| crystal | space group | case | method | result |
|---|---|---|---|---|
| Sc6PtSe2 | P-62m | - | WC | electronic DOS in a window of about ±0.2 eV centered on the Fermi energy 1.190 states/eV per atom |
| Au₂Rh₂Sr₄CN | No. 139 | - | r2SCAN | a 7.644 angstrom; unit-cell parameter c 7.660 angstrom; calculated density 7.244 g/cc; mean nearest-neighbor separation 2.480 angstrom |
| AlIn₅Sb₆ | No. 156 | - | PET-OMAD-S (machine-learned potential) | atomic volume 33.7 Å³ per atom |
| Zn₇S₅SeTe | No. 160 | +1% uniaxial strain along [0001] | Stillinger-Weber (force field) | atomic volume 21.8 Å³ per atom |